Compound; System; Method; Remark; Thermodynamic threshold energy at 0 K [eV]
gas-phase dissociative electron attachment e⁻ + V(vinyl)Cl3 → VCl3 + C2H3⁻; -; B2GP-PLYP-D3(BJ)//ωB97X-D3(BJ); not checked against measurements; 1.76
the gas-phase dissociative electron attachment e⁻ + SbO(OH) → Sb(OH) + O⁻; -; B2GP-PLYP-D3(BJ)//ωB97X-D3(BJ); not checked against measurements; 3.47
reaction In(O2CH)2(g) + e⁻ → In(O2CH)⁺(g) + O2CH⁻(g) + e⁻; -; ωB97M-V//ωB97X-D3(BJ); not checked against measurements; 7.83
gas-phase ion-pair formation e⁻ + Cu(OiPr) → Cu⁻ + OiPr⁺ (rearranged) + e⁻; -; r2SCAN-D4//ωB97X-D3(BJ); not checked against measurements; 7.09
the gas-phase dissociative electron attachment e⁻ + AsHF → AsH + F⁻; -; CCSD(T)//ωB97X-D3(BJ); not checked against measurements; 0.83
the gas-phase dissociative electron attachment e⁻ + CuCp(C2H4) → CuCp⁻ + C2H4; -; B2GP-PLYP-D3(BJ)//ωB97X-D3(BJ); "not checked against measurements; a structure keeps a stray imaginary mode"; 1.10
gas-phase ion-pair formation e⁻ + HfCpCl → HfCl⁺ + Cp⁻ + e⁻; -; B2GP-PLYP-D3(BJ)//ωB97X-D3(BJ); "not checked against measurements; a ground state's spin is unsure"; 9.89
gas-phase ion-pair formation e⁻ + MoO2(NMe2)2 → MoO(NMe2)2⁺ + O⁻ + e⁻; -; PBE0-D3(BJ)//ωB97X-D3(BJ); not checked against measurements; 11.36
the gas-phase dissociative ionization e⁻ + Rh(acac) → Rh + acac⁺ (rearranged) + 2 e⁻; acac: acetylacetonato; ωB97M-V//ωB97X-D3(BJ); "not checked against measurements; a ground state's spin is unsure; spin-contaminated; an atom's spin-orbit lowering may be too small"; 11.74
gas-phase ion-pair formation e⁻ + Sc(MeCp) → Sc⁺ + MeCp⁻ + e⁻; -; PBE0-D3(BJ)//ωB97X-D3(BJ); not checked against measurements; 8.46
formation of a rearranged SnHCl⁺ ion via e⁻ + SnH2Cl → SnHCl⁺ + H + 2e⁻ in the gas phase; -; B2GP-PLYP-D3(BJ)//ωB97X-D3(BJ); not checked against measurements; 9.94
gas-phase CH2F⁺ production via e⁻ + CH2FCH2 → CH2F⁺ + CH2 + 2e⁻; parent molecule: 2-fluoroethyl radical; PBE0-D3(BJ)//ωB97X-D3(BJ); not checked against measurements; 13.41
gas-phase dissociative ionization e⁻ + C2F5CH=CH2 → C2F5 + C2H3⁺ + 2 e⁻; parent molecule: 3,3,4,4,4-pentafluoro-1-butene; ωB97M-V//ωB97X-D3(BJ); -; 13.03
gas-phase dissociative ionization e⁻ + Mo(OEt) → Mo⁺ + OEt + 2 e⁻; -; ωB97M-V//ωB97X-D3(BJ); "not checked against measurements; a structure keeps a stray imaginary mode"; 9.90
gas-phase negative ion formation via e⁻ + AsH2(NH2) → AsH(NH2)⁻ + H; -; r2SCAN-D4//ωB97X-D3(BJ); not checked against measurements; 2.10
dissociative (e,2e) ionization of gas-phase Ru(CO)(NH3) to NH3⁺ and neutral Ru(CO); -; CCSD(T)//ωB97X-D3(BJ); not checked against measurements; 11.40
dissociative ionization of gaseous HfCl3(NiPr2) by electron impact to give HfCl3, rearranged NiPr2⁺ and 2 outgoing electrons; -; ωB97M-V//ωB97X-D3(BJ); not checked against measurements; 9.43
gas-phase dissociative ionization e⁻ + Te(OH)(OiPr) → Te(OiPr) + OH⁺ + 2 e⁻; -; PBE0-D3(BJ)//ωB97X-D3(BJ); not checked against measurements; 15.72
gas-phase dissociative electron attachment e⁻ + Nb(NtBu)F3 → NbF3 + NtBu⁻; -; PBE0-D3(BJ)//ωB97X-D3(BJ); "not checked against measurements; a ground state's spin is unsure"; 5.32
process SiCl3I(g) + e⁻ → SiCl3(g) + I⁺(g) + 2e⁻; -; ωB97M-V//ωB97X-D3(BJ); not checked against measurements; 13.40
gas-phase dissociative ionization e⁻ + ScCp → Sc⁺ + Cp + 2 e⁻; -; r2SCAN-D4//ωB97X-D3(BJ); "not checked against measurements; an electronic state is unsure"; 10.07
dissociative electron attachment to gas-phase OsI4 yielding I⁻ and OsI3; -; ωB97M-V//ωB97X-D3(BJ); not checked against measurements; -1.03
gas-phase dissociative ionization e⁻ + LaEtCl2 → LaCl2 + C2H5⁺ + 2 e⁻; -; ωB97M-V//ωB97X-D3(BJ); not checked against measurements; 10.80
ion-pair production in the gas phase (e + GeF3I → I⁺ + GeF3⁻ + e); -; ωB97M-V//ωB97X-D3(BJ); not checked against measurements; 9.14
gas-phase dissociative ionization e⁻ + MoCl3(OiPr) → MoCl2(OiPr)⁺ + Cl + 2 e⁻; -; B2GP-PLYP-D3(BJ)//ωB97X-D3(BJ); not checked against measurements; 11.08
the gas-phase dissociative ionization e⁻ + Ru(NMe2) → Ru + NMe2⁺ + 2 e⁻; -; PBE0-D3(BJ)//ωB97X-D3(BJ); "not checked against measurements; an atom's spin-orbit lowering may be too small; a ground state's spin is unsure; the ion is taken intact, though it has a lower isomer"; 10.88
gas-phase ion-pair formation e⁻ + CuCp(NMe3) → CuCp⁻ + NMe3⁺ + e⁻; -; B2GP-PLYP-D3(BJ)//ωB97X-D3(BJ); "not checked against measurements; a structure keeps a stray imaginary mode"; 8.58
gas-phase ion-pair formation e⁻ + ZnH(OSiMe3) → ZnH⁺ + OSiMe3⁻ + e⁻; -; r2SCAN-D4//ωB97X-D3(BJ); not checked against measurements; 9.74
gas-phase dissociative electron attachment e⁻ + SnH3(NHMe) → SnH2(NHMe) + H⁻; -; PBE0-D3(BJ)//ωB97X-D3(BJ); not checked against measurements; 2.31
gas-phase dissociative ionization e⁻ + GaMe(NH2) → GaMe + NH2⁺ + 2 e⁻; -; ωB97M-V//ωB97X-D3(BJ); not checked against measurements; 13.16
gas-phase dissociative electron attachment e⁻ + Nb(NtBu)(NEt2) → Nb(NtBu)⁻ + NEt2; -; B2GP-PLYP-D3(BJ)//ωB97X-D3(BJ); "not checked against measurements; a ground state's spin is unsure; spin-contaminated"; 2.69
the gas-phase dissociative electron attachment e⁻ + HfCpBr → HfCp⁻ + Br; -; r2SCAN-D4//ωB97X-D3(BJ); "not checked against measurements; a ground state's spin is unsure"; 4.39